Computed values

| Crystal | Space group | Case | Method | Slab thickness between the outermost nuclei [Å] | Smallest interatomic separation [Å] |
|---|---|---|---|---|---|
| Cs2HF(11-20) slab | R-3m | 4.4 Å thick layer | PBE | 2.123 | 2.752 |